Relaxed structures from a DFT study of the aqueous equilibrium [Ga(C2H8N2)2(H2O)2]³⁺ + C2H8N2 ⇌ [Ga(C2H8N2)3]³⁺ + 2 H2O; ligand, in any protonation state: ethylenediamine

They can include metastable forms and fragments. Learned potentials proposed many of the starting structures.

A dissolved species (6 C, 1 Ga, 24 H and 6 N atoms, charge +3, singlet), relaxed in B3LYP-D4 in a continuum of water:
37
pbc="F F F"
Ga -0.002 0.006 -0.008
N -1.451 1.075 -1.099
C -0.838 2.307 -1.652
C 0.567 1.974 -2.134
N 1.3 1.313 -1.027
H -2.263 1.31 -0.52
H -1.813 0.491 -1.86
H -1.442 2.717 -2.473
H -0.797 3.053 -0.845
H 1.087 2.882 -2.469
H 0.522 1.268 -2.976
H 1.662 2.017 -0.376
H 2.123 0.821 -1.389
N 0.159 -1.517 -1.452
C 1.012 -2.607 -0.917
C 2.171 -1.984 -0.151
N 1.622 -1.031 0.846
H -0.763 -1.879 -1.711
H 0.564 -1.146 -2.317
H 1.384 -3.251 -1.725
H 0.395 -3.218 -0.242
H 2.777 -2.761 0.335
H 2.819 -1.419 -0.836
H 1.322 -1.536 1.686
H 2.35 -0.381 1.158
N -0.152 1.255 1.68
C -0.875 0.533 2.754
C -2.025 -0.242 2.128
N -1.489 -1.076 1.024
H 0.773 1.55 2.006
H -0.65 2.119 1.44
H -0.166 -0.158 3.234
H -1.249 1.23 3.518
H -2.532 -0.86 2.882
H -2.762 0.452 1.698
H -2.242 -1.361 0.391
H -1.097 -1.945 1.4

A dissolved species (6 C, 1 Ga, 26 H, 6 N and 1 O atoms, charge +3, singlet), relaxed in B3LYP-D4 in a continuum of water:
40
pbc="F F F"
Ga 0.231 -0.332 -0.177
N 0.064 -1.249 1.76
C -1.309 -1.044 2.272
C -2.285 -1.25 1.122
N -1.87 -0.385 -0.006
H 0.264 -2.252 1.692
H 0.753 -0.88 2.421
H -1.537 -1.73 3.1
H -1.378 -0.013 2.65
H -2.25 -2.295 0.78
H -3.313 -1.025 1.44
H -2.247 0.559 0.12
H -2.265 -0.721 -0.888
N -1.066 2.882 -1.487
C -0.391 3.547 -0.34
C -0.333 2.686 0.91
N 0.61 1.538 0.81
H -1.065 3.491 -2.314
H -2.047 2.67 -1.269
H -0.94 4.47 -0.11
H 0.621 3.822 -0.671
H -1.332 2.311 1.175
H -0.006 3.342 1.73
H 0.875 1.288 1.767
H 1.482 1.883 0.394
N 0.218 -2.238 -1.143
C 1.595 -2.553 -1.586
C 2.568 -2.126 -0.497
N 2.311 -0.707 -0.156
H -0.129 -2.975 -0.522
H -0.42 -2.225 -1.943
H 1.789 -1.988 -2.51
H 1.711 -3.623 -1.807
H 3.606 -2.274 -0.827
H 2.408 -2.725 0.412
H 2.74 -0.095 -0.857
H 2.752 -0.471 0.737
O 0.244 0.626 -1.85
H -0.093 0.107 -2.594
H -0.567 1.953 -1.739

A dissolved species (6 C, 1 Ga, 28 H, 6 N and 2 O atoms, charge +3, singlet), relaxed in B3LYP-D4 in a continuum of water:
43
pbc="F F F"
Ga -0.043 -0.322 0.221
N 0.269 -2.441 0.077
C -0.408 -3.147 1.19
C -0.282 -2.314 2.461
N -0.699 -0.921 2.175
H -0.069 -2.791 -0.823
H 1.272 -2.645 0.088
H -1.467 -3.272 0.921
H 0.02 -4.147 1.348
H 0.764 -2.293 2.801
H -0.889 -2.755 3.265
H -0.328 -0.285 2.886
H -1.717 -0.837 2.239
N 1.858 2.466 -0.568
C 3.005 1.987 0.25
C 3.068 0.475 0.372
N 1.933 -0.112 1.125
H 1.835 2.001 -1.485
H 0.919 2.234 -0.097
H 2.918 2.458 1.24
H 3.93 2.343 -0.221
H 3.106 0.008 -0.622
H 4.012 0.242 0.888
H 2.225 -1.042 1.435
H 1.808 0.417 1.995
N -1.321 1.739 -2.257
C -2.621 1.016 -2.268
C -2.962 0.374 -0.935
N -2.043 -0.726 -0.552
H -1.179 2.251 -3.134
H -0.499 1.062 -2.109
H -3.409 1.736 -2.526
H -2.568 0.262 -3.066
H -3.987 -0.018 -1.028
H -2.962 1.124 -0.132
H -2.53 -1.295 0.145
H -1.93 -1.353 -1.356
O 0.604 0.04 -1.566
O -0.402 1.557 0.507
H 1.915 3.478 -0.721
H -1.276 2.412 -1.481
H 0.657 -0.751 -2.119
H -0.527 1.785 1.438

A dissolved species (6 C, 1 Ga, 24 H and 6 N atoms, charge +3, singlet), relaxed in B3LYP-D4 in a continuum of water:
37
pbc="F F F"
Ga 0.002 -0.002 0.001
N -0.297 -1.898 0.868
C 0.525 -2.903 0.15
C 0.491 -2.587 -1.338
N 0.871 -1.166 -1.529
H -0.063 -1.894 1.865
H -1.288 -2.154 0.817
H 1.555 -2.83 0.531
H 0.158 -3.922 0.338
H 1.165 -3.255 -1.891
H -0.528 -2.718 -1.732
H 1.891 -1.068 -1.503
H 0.585 -0.843 -2.458
N 1.828 0.255 1.022
C 1.556 0.666 2.422
C 0.385 1.638 2.425
N -0.745 1.022 1.686
H 2.392 -0.6 1.006
H 2.395 0.968 0.551
H 2.442 1.127 2.879
H 1.302 -0.239 2.994
H 0.659 2.567 1.904
H 0.095 1.891 3.454
H -1.428 1.738 1.422
H -1.248 0.369 2.295
N 0.243 1.762 -1.125
C -0.831 1.842 -2.145
C -2.131 1.351 -1.524
N -1.895 0.019 -0.915
H 0.21 2.584 -0.513
H 1.164 1.789 -1.573
H -0.946 2.868 -2.52
H -0.545 1.196 -2.988
H -2.928 1.305 -2.28
H -2.454 2.035 -0.725
H -2.632 -0.199 -0.237
H -1.955 -0.711 -1.632

A dissolved species with 12 outer waters (6 C, 1 Ga, 48 H, 6 N and 12 O atoms, charge +3, singlet), relaxed in B3LYP-D4 in a continuum of water:
73
pbc="F F F"
Ga -0.048 -0.353 0.43
N -1.405 0.632 -0.839
C -0.754 1.82 -1.43
C 0.686 1.464 -1.775
N 1.327 0.871 -0.58
H -2.272 0.897 -0.366
H -1.688 -0.018 -1.586
H -1.289 2.163 -2.327
H -0.778 2.629 -0.686
H 1.232 2.355 -2.116
H 0.705 0.72 -2.583
H 1.651 1.629 0.039
H 2.162 0.344 -0.848
N 0.178 -1.962 -0.914
C 0.897 -3.055 -0.224
C 2.027 -2.441 0.593
N 1.483 -1.365 1.452
H -0.727 -2.284 -1.264
H 0.727 -1.672 -1.734
H 1.298 -3.784 -0.943
H 0.188 -3.577 0.433
H 2.531 -3.211 1.193
H 2.772 -1.991 -0.081
H 1.097 -1.779 2.31
H 2.247 -0.736 1.727
N -0.318 1.026 2.002
C -1.181 0.42 3.042
C -2.253 -0.429 2.371
N -1.599 -1.357 1.423
H 0.579 1.31 2.42
H -0.748 1.882 1.642
H -0.543 -0.212 3.677
H -1.639 1.191 3.678
H -2.835 -0.976 3.127
H -2.946 0.21 1.806
H -2.277 -1.728 0.743
H -1.214 -2.154 1.944
O 2.264 1.737 3.267
H 2.58 2.055 4.125
H 2.984 1.168 2.896
O -2.355 -1.176 -3.079
H -1.551 -1.15 -3.649
H -2.909 -0.399 -3.317
O -0.07 -3.07 3.377
H 0.187 -4.004 3.337
H -0.321 -2.923 4.302
O -4.083 1.003 -3.235
H -3.63 1.858 -3.288
H -4.3 0.888 -2.278
O -0.097 -1.047 -4.631
H -0.064 -1.675 -5.369
H 0.735 -1.198 -4.126
O 0.02 4.961 0.757
H -0.637 4.79 1.451
H -0.469 4.835 -0.071
O 2.225 3.279 0.962
H 2.191 2.882 1.86
H 1.445 3.874 0.889
O 4.006 0.225 1.827
H 4.832 -0.132 2.186
H 4.269 0.85 1.106
O -3.438 -2.103 -0.768
H -3.998 -2.881 -0.903
H -3.013 -1.919 -1.641
O -4.543 0.425 -0.571
H -4.265 -0.522 -0.563
H -5.46 0.428 -0.258
O 2.172 -1.407 -3.077
H 2.764 -2.139 -3.311
H 2.743 -0.624 -3.038
O 4.492 2.137 -0.088
H 3.693 2.662 0.153
H 4.327 1.831 -0.993
